monoclinic NbScS4 (C2/m, #12)
functional: MACE-MPA-0 (machine-learned potential)
lowest ω_opt(Γ) (< 0 if imaginary): -76.07 1/cm

tetragonal Co3Ge (I4/mmm, #139)
functional: DFT (r2SCAN)
remark: doubtful
magnetization M: 0.96 μB/atom